First-principles data

## *CH3C(C)CH3 → *CH3C(C)CH2 + *H over Ru(0001)
RPBE//rev-vdW-DF2 results
transition-state energy relative to the adsorbed reactant: 0.87 eV